a-InGaZnO (In:Ga:Zn = 4:1:1), In atom (bonded to 5 O; to 6 O without the defect; 2.31 Å from the defect) at an O vacancy (charge 0; the missing O was bonded to 3 In and 1 Zn; nearest metals Zn at 1.9 Å, In at 2.0 Å, In at 2.1 Å, In at 2.3 Å and In at 3.7 Å)
functional: LAK on r2SCAN geometries
remark: such values missed their lab check, which had only other elements; a learned potential made the glass; it may ionize in a larger cell
C_Q (e²qQ/h) of ¹¹⁵In: -185 MHz

gaseous Mo(MeCp)(CO)2, name: dicarbonyl(methylcyclopentadienyl)molybdenum
functional: ωB97M-V//ωB97X-D3(BJ)
remark: spin-contaminated
IP_vert: 6.98 eV

a-InGaZnO (In:Ga:Zn = 1:1:2), Ga atom (bonded to 4 O; 3.43 Å from the defect) at an O vacancy (charge +2; the missing O was bonded to 1 In and 2 Ga; nearest metals In at 2.2 Å, Ga at 3.0 Å, Ga at 3.0 Å, Zn at 3.1 Å and Ga at 3.4 Å)
functional: HSE06 on r2SCAN geometries
remark: such values missed their lab check; a learned potential made the glass
NQCC C_Q for Ga-71: 22.2 MHz

bilayer of α-In2Se3 (fourfold side up) on α-In2Se3 (fourfold side down) with its upper layer shifted 1/6 of the cell's long diagonal from AbBcA AbCcA stacking, sites lettered from the bottom, anions in capitals, AbBcA BcAaB is at 1/3
functional: r2SCAN+rVV10
remark: not checked against measurements
energy relative to AbBcA BcAaB stacking: 59.12 meV per unit cell
vertical separation between the closest atomic planes of neighboring layers: 3.385 Å

amorphous SiO2 surface model (OH coverage = 4.1 nm⁻²), band of the bend of CH bonded to two C and Hf (the 6th highest in wavenumber of 6 such; 3 modes per cell) at the reacting site after the step O-H* + O-Hf(C5H5)(NMe2)2* → (O)2Hf(C5H5)(NMe2)* + HNMe2 (earlier: HfCp(NMe2)3 binds at O-H and loses NMe2 as HNMe2), 1.5 nm² supercell
functional: GGA-PBEsol
remark: not checked against measurements; one small patch, and a learned potential made the glass; the product may have lower forms
IR intensity per cell from the dynamic dipole normal to the surface: 78 km/mol

α-Al2O3, C interstitial (C_i), overall spin moment 0 μB when the defect charge is +2, 1 μB when it is +1, metastable arrangement when it is +2
functional: HISS
remark: the same atoms are lower as another defect; one charge is never the lowest (negative U); this method missed its lab check
(2+/+) CTL above the VBM: 4.69 eV
(2+/+) CTL below the CBM: 4.75 eV

solid Cu(C9H15N2)2 (C9H15N2 has SMILES CCN=C(C)C=C1CCC[N-]1), molecular solid crystallizing in C2/c, primitive cell containing 2 formula units
functional: rev-vdW-DF2
average Cu–N bond length: 1.964 Å
shortest intermolecular d(C···H): 2.64 Å
shortest intermolecular d(N···H): 2.72 Å
shortest H···H contact between neighboring molecules: 2.28 Å
shortest intermolecular d(Cu···C): 3.98 Å

a 2-atom Cu cluster on Ru(0001), lowest form found, unreacted with the surface
functional: r2SCAN+rVV10
remark: this method missed its lab check
energy per atom above the bulk-metal reference: 0.39 eV
mean adsorption energy per atom relative to free atoms (positive = exothermic): 3.75 eV

wz-Al0.75Sc0.25N with a cation-site Ga concentration of 8.33%, (0001) layer biaxially strained by +1%, one quasi-random Al32Sc12Ga4N48 structure, one polar domain
functional: r2SCAN meta-GGA
remark: not checked against measurements
elastic constant C11: 316 GPa
elastic constant C12: 135 GPa
elastic constant C13: 123 GPa
elastic constant C33: 233 GPa
elastic constant C44: 109 GPa

SiH3 on Si/Ir(111) at an Si precoverage of 7.8 atoms/nm², 1.03 nm² surface supercell
functional: r2SCAN+rVV10//rev-vdW-DF2
remark: the same calculation in rev-vdW-DF2 missed its lab check on clean surfaces
formation energy relative to SiH4(g) and H2(g): -0.92 eV

Ti–Xe pair (neutral atoms, isolated), energetically lowest electronic state obtained
functional: scalar-relativistic r2SCAN
ΔE from the lowest to the next-lowest electronic configuration found at R = 1.4 Å: 0.23 eV
ΔE from the lowest to the next-lowest electronic configuration found at R = 1.5 Å: 0.03 eV
ΔE from the lowest to the next-lowest electronic configuration found at R = 1.6 Å: 0.04 eV
ΔE from the lowest to the next-lowest electronic configuration found at R = 1.8 Å: 0.06 eV
ΔE from the lowest to the next-lowest electronic configuration found at R = 2 Å: 0.23 eV
ΔE from the lowest to the next-lowest electronic configuration found at R = 2.2 Å: 0.27 eV

InGaZnO4 (amorphous, bare surface), Cl atom (bonded to Ta, and to Zn of the surface) of intact adsorbed TaCl5, adsorbed at a surface density of 0.86 × 10¹⁴ per cm²
functional: r2SCAN ΔSCF on r2SCAN+rVV10 geometries
remark: not checked against measurements; one small patch, and a learned potential made the glass; partly dissociated, with a bond stretched by over 18%; a bond of the surface opens
Cl 2p3/2 core-level shift relative to Cl bonded to Ta in gas-phase TaCl5 (heavy-atom neighbor at 2.27 Å): -1.22 eV
initial-state part of the Cl 2p3/2 shift (relative to Cl bonded to Ta in gaseous TaCl5, 2.27 Å from its heavy neighbour): -0.17 eV
final-state (screening) part of the Cl 2p3/2 shift (relative to Cl bonded to Ta in gaseous TaCl5, 2.27 Å from its heavy neighbour): -1.05 eV

gas-phase dissociation PhOMe⁺ → C7H7O (SMILES [CH2]Oc1ccccc1) + H⁺, parent molecule: anisole
functional: ωB97M-V//ωB97X-D3(BJ)
remark: not checked against measurements
energy change on dissociation at 0 K: 9.50 eV

an isolated pair of neutral O and As atoms, lowest electronic state found, head-on collision, by centre-of-mass energy
functional: scalar-relativistic MP2
remark: not checked against measurements
minimum interatomic separation R_min in a collision at 1 eV: 1.272 Å
minimum interatomic separation R_min in a collision at 3 eV: 1.236 Å
minimum interatomic separation R_min in a collision at 10 eV: 1.148 Å
minimum interatomic separation R_min in a collision at 30 eV: 1.014 Å
minimum interatomic separation R_min in a collision at 100 eV: 0.817 Å
minimum interatomic separation R_min in a collision at 300 eV: 0.603 Å

vapor-phase ligand metathesis of HfCl4 with SiH2Cl2 giving HfHCl3 and SiHCl3
functional: r2SCAN-D4//ωB97X-D3(BJ)
remark: not checked against measurements
ΔrH(298 K): 108.5 kJ mol⁻¹

(110)-oriented bcc W surface annealed after dosing with 7.9 C atoms per nm² at random positions, mean value from 2 model surfaces, 114 Å² per periodic surface cell
functional: r2SCAN meta-GGA
mean W–C bond distance across the interface between added atoms and substrate: 2.15 Å

a-InGaZnO (In:Ga:Zn = 10:1:1), O atom (bonded to 4 In; 3.41 Å from the defect) at an O vacancy (charge 0; the missing O was bonded to 4 In; nearest metals In at 1.9 Å, In at 2.1 Å, In at 2.3 Å, In at 2.3 Å and In at 3.4 Å)
functional: LAK on r2SCAN geometries
remark: such values missed their lab check; a learned potential made the glass
¹⁷O quadrupolar coupling constant C_Q: 2.29 MHz

monoclinic HfO2 (P21/c), Ca on Hf's site
functional: HSE06 hybrid DFT
remark: the host's gap may be too narrow
(+/0) CTL above the VBM: 0.77 eV
(+/0) CTL below the CBM: 4.91 eV
(0/2-) CTL above the VBM: 1.20 eV
(0/2-) CTL below the CBM: 4.48 eV

the gas-phase dissociative ionization e⁻ + WF2(OH) → WF2⁺ + OH + 2 e⁻
functional: B2GP-PLYP-D3(BJ)//ωB97X-D3(BJ)
remark: not checked against measurements; a ground state's spin is unsure
thermochemical threshold at 0 K: 12.89 eV

polar orthorhombic (Pca21) HfO2 with uncompensated vacancies on 1.56% of the O sites, stress-free, Hf32O63 cell, single domain, axis 1 the long one and 3 along the polarization as counted from fluorite
functional: HSE06 hybrid DFT
remark: not checked against measurements
elastic constant C44: 99 GPa
elastic constant C55: 92 GPa
elastic constant C66: 136 GPa

the gas-phase reaction MoI4 + NH3 → MoI3(NH2) + HI
functional: r2SCAN-D4//PBE0-D3(BJ)
remark: not checked against measurements
ΔH_rxn at 298 K: 64.6 kJ mol⁻¹

clean CoSi2(111) surface with Si–Co–Si trilayer termination, surface Si atom (bonded to 3 Co and Si, and to Si of the adsorbate; level with the adsorbate-free surface's top heavy atom) beside intact adsorbed SiF2, adsorbed at a surface density of 0.91 × 10¹⁴ per cm²
functional: r2SCAN ΔSCF on r2SCAN+rVV10 geometries
remark: its lab check passed, but had no case like this
binding energy Eb of the silicon 2p3/2 level with respect to the Fermi energy after calibration to one experimental line: 98.76 eV
Si 2p3/2 BE shift from the substrate signal: -0.63 eV
Si 2p3/2 initial-state shift vs. the substrate line: -0.49 eV
relaxation contribution to the Si 2p3/2 chemical shift with respect to the substrate peak: -0.14 eV

single Nb atom on freestanding 1H-TaS2 monolayer with an S divacancy formed by removing the top and bottom S atoms of one column
functional: RPBE on rev-vdW-DF2 geometries
remark: not checked against measurements
through-plane migration barrier across the sheet from the landing site: 2.81 eV

2×1-reconstructed Si(100) slab with both atoms of every dimer singly Cl-terminated, I atom (in H2ISi; bonded to Si) of reacted SiH2I2 (split into ClH2ISi (with Cl from the slab, with no bond to the surface) and I (on Si)), adsorbed at a surface density of 0.85 × 10¹⁴ per cm²
functional: PBEsol ΔSCF on r2SCAN+rVV10 geometries
remark: its lab check passed, but had no case like this; other products may be lower
I 3d5/2 core ionization energy (relative to the vacuum level of the surface with no adsorbate, calibrated using one experimental peak): 625.90 eV

polar orthorhombic (Pca21) ZrO2 with Ce on 6.25% of the cation sites, (001) film at 0% biaxial strain, one quasi-random Zr30Ce2O64 cell
functional: r2SCAN meta-GGA
remark: not checked against measurements
mean strain-clamped static permittivity, electronic plus ionic: 27.2
clamped out-of-plane dielectric constant of the film (static): 29.7
mean electronic dielectric constant: 5.16
static relative permittivity εr along the long axis a at constant strain: 22.8
ε22(0), electronic plus ionic, at fixed strain: 29.1
low-frequency dielectric constant along [001], the polar axis, at constant strain: 29.7

Zn3N2 (Ia-3)
functional: r2SCAN+rVV10//rev-vdW-DF2
remark: not checked against measurements
E_f: -0.1 eV per atom
lab value: formation enthalpy -22.2 kJ/mol (cubic D5_3 type, 298 K)

a-Si3N4 surface bearing 4.3 NH2 groups and 4.3 NH groups per nm², tetrakis(dimethylamido)hafnium adsorbed on a full inhibitor layer of dichlorodimethylsilane (bound by SiMe2Cl2 + H* → SiC2H6Cl* + HCl; 2.6 per nm²), less one molecule per cell,, 1.16 nm² surface unit cell
functional: transition-state theory on ωB97M-V//r2SCAN+rVV10
remark: not checked against measurements; one patch of a glass that a learned potential made; the slab has a lower form; with estimated vibrations
Arrhenius activation energy for molecular desorption (250 °C): 0.91 eV
log10 of the molecular desorption rate constant in s⁻¹ at 150 °C: 8.3
log10 of the molecular desorption rate constant in s⁻¹ at 250 °C: 10.4
log10 of the molecular desorption rate constant in s⁻¹ at 350 °C: 11.8

dissociative (e,2e) reaction of gas-phase BH leading to H⁺ and atomic B
functional: PBE0-D3(BJ)//ωB97X-D3(BJ)
remark: not checked against measurements
thermochemical threshold at 0 K: 16.98 eV

2H-MoSe2 (P63/mmc), B on Mo's site
functional: DD-RSH-CAM
remark: a charge may not be stable; this method missed its lab check
highest thermodynamically stable charge state: 1 e
lowest stable charge state: -2 e

gaseous MgCl(NH2), name: amidochloromagnesium
functional: B2GP-PLYP-D3(BJ)//ωB97X-D3(BJ)
remark: not checked against measurements
IP_vert: 9.20 eV
adiabatic IE: 8.92 eV
vertical electron affinity EA_v: 0.16 eV
adiabatic electron affinity (AEA): 0.60 eV
anion vertical electron detachment energy (VEDE): 1.30 eV

reaction Al(C2H5)2(Cp)* → Al(C2H5)2* + (Cp)* on Al-terminated θ-CuAl2(001)
functional: rev-vdW-DF2
remark: this method missed its lab check
activation barrier relative to the adsorbed reactant: 0.25 eV
transition-state energy referenced to the vapour-phase reactant: -0.91 eV

dissociation of RuF3 into RuF2 and F in the gas phase
functional: r2SCAN-D4//ωB97X-D3(BJ)
remark: not checked against measurements
BDE at 0 K: 3.48 eV